We ran N12 on the (0 0 1) surface plane of Sn2PdMg2 (I41/amd, #141) (14.7 Å thick film) and found that its E_vac − E_F is 3.7 eV. When SnPb5S4Se2 (P-3m1, #164) is calculated with PET-OMat-S (machine-learned potential), the mean atomic volume is 28 Å³ per atom. When Nb substituting for Si in silicon ditelluride (C2/c, #15) (1 of 12 replaced) is calculated with DFT (LDA) (remark: doubtful: the moment doesn't fit the electron count, so bands are partly filled on this k-mesh), the total magnetization of the cell is 0.750 μ_B and the max. atomic spin moment m_s is 0.510 μ_B. We ran MACE-MPA-0 (machine-learned potential) on P substituting for N in Ir2LaB2N (I4/mmm, #139) (1 of 5 replaced) and found that its substitution energy is 2.2 eV.